[M06-SX] Cs2CaCd2O4 (space group C2/m): theoretical largest E_g near the Fermi energy = 2.896 eV, theoretical energy gap between occupied and unoccupied states = 2.896 eV
[HSE06 hybrid DFT] monoclinic Na₂Li₂NpO₅ (sodium lithium neptunium oxide) (space group Cm), (010) surface plane, slab thickness = 6.7 Å: theoretical band gap E_g = 3.41 eV
[r²SCAN+rVV10] orthorhombic Lu-Au compound LuAu₃ (space group Pmmn): atomic volume = 18.7 Å3/atom
[HSE06 hybrid DFT] Hf2TiVO8 (space group Pmmm), neutral Ti-on-Hf antisite (site 2 of 2), 36-atom cell, from the pure elements (remark: doubtful: it includes the strain energy of another functional's geometry): defect formation energy = 1.33 eV
[WC] c-N₄Zr₃, In_{Zr}, on 1 of 12 sublattice sites (remark: doubtful: it includes the strain energy of another functional's geometry): substitution energy = 6.19 eV
[DFT-LDA] (0001) rhombohedral V-Mo compound V₄Mo₃ surface (space group R3̄m), slab thickness = 6.2 Å: DOS near E_F (about ±0.2 eV) = 1.510 states/eV per atom
[r2SCAN meta-GGA] triclinic Al₂AsIn₂Sb₃ (space group P1), neutral Sb_{As}, 32-site supercell, all Δμ = 0 relative to the elemental phases: defect formation energy = 0.31 eV
[r2SCAN meta-GGA] (100) orthorhombic Mg-Pd-Sn compound Mg₈Pd₂Sn₃ surface (space group Cmmm), slab thickness = 13.0 Å (remark: doubtful): DOS near E_F (about ±0.2 eV) = 0.316 states/eV per atom
[rVV10] monoclinic ClCoF (space group P2₁/m), two-dimensional structure, 2L: electron effective mass = 3.96 m_0
[r²SCAN50] K2TlFeO4 (space group I-4) (remark: not the ground state): theoretical largest E_g near the Fermi energy = 5.434 eV, theoretical energy gap between occupied and unoccupied states = 5.434 eV, maximum spin magnetic moment on a single atom = 4.308 μ_B
[r²SCAN+SOC] tetragonal BaPd₂Sb₂ (barium palladium antimonide) (space group P4/nmm), (100) surface plane, slab thickness = 7.1 Å (remark: doubtful: it includes the strain energy of another functional's geometry): surface formation energy = 0.72 J m-2
[r2SCAN meta-GGA] trigonal La-Rh-Pt-Sn compound La₃Rh₂PtSn₃ (space group P31m), neutral V_{Sn}, 27-atom host supercell: average outward displacement of the defect's nearest neighbors = 0.235 Å, maximum displacement of a host atom from its unrelaxed position = 0.327 Å
[rev-vdW-DF2] tetragonal Fe-Co-Ni compound Fe₆CoNi₃ (space group P4mm): DOS near E_F (about ±0.4 eV) = 1.056 states/eV per atom, spin polarization near the Fermi level = -27.81 %, maximum spin magnetic moment on a single atom = 2.581 μ_B
[WC] trigonal HfNbSnS₆ (hafnium niobium tin sulfide) (space group P312), two-dimensional structure, number of layers: 1: DOS near E_F (about ±0.2 eV) = 0.252 states/eV per atom
[HSE06 hybrid DFT] trigonal LaYCu₂O₄ (lanthanum yttrium copper oxide) (space group P3̄m1), (112̄0) surface plane, slab thickness = 9.2 Å: theoretical band gap E_g = 3.39 eV
[r2SCAN meta-GGA] triclinic H₂K₂SSe (space group P1̄): harmonic mean of the directional hole effective masses = 1.033 m_0, median energy of optical excitations = 8.335 eV
[PET-MAD-S 1.6 (machine-learned potential)] triclinic Ta-Pt compound Ta₄Pt (space group P1̄): atomic volume = 17.4 Å3/atom
[SOGGA] tetragonal Rb₂PdH₄ (rubidium palladium hydride) (space group I4/mmm), (100) surface plane, slab thickness = 12.0 Å: ionization potential (IP) = 4.46 eV
[r²SCAN+D3(BJ)] monoclinic Bi₃InSb₂Te₉ (space group Cm), two-dimensional structure, number of layers: 1: cleaving energy = 0.32 J m-2
[DFT-LDA] tetragonal BaMgBiH (barium magnesium bismuth hydride) (space group P4/nmm), (101) surface plane, slab thickness = 8.4 Å (remark: doubtful: it includes the strain energy of another functional's geometry): surface formation energy = 0.65 J m-2
[HSEsol] Cu-Al compound Cu₈Al, (100)-oriented slab, film thickness ~8 Å, {110}-oriented with respect to the parent cubic axes: theoretical band gap E_g = 0.00 eV
[r2SCAN meta-GGA] monoclinic CdGeO₄Zn (space group Cm), neutral V_{Ge} (6-fold site), 28-site supercell, all Δμ = 0 relative to the elemental phases: defect formation energy = 10.41 eV
[r²SCAN+rVV10] monoclinic Mo₂Sb₃ (molybdenum antimonide) (space group C2/m), Cd_{Sb} (site 3 of 3), on 1 of 18 sublattice sites (remark: doubtful: the average over energy may be far from the value at the Fermi level itself, and can even change the other way): DOS near E_F (about ±0.4 eV) = 0.467 states/eV per atom
[HISS+SOC] orthorhombic RbC (rubidium carbide) (space group Pnma), (010) surface plane, slab thickness = 7.0 Å: ionization potential (IP) = 4.26 eV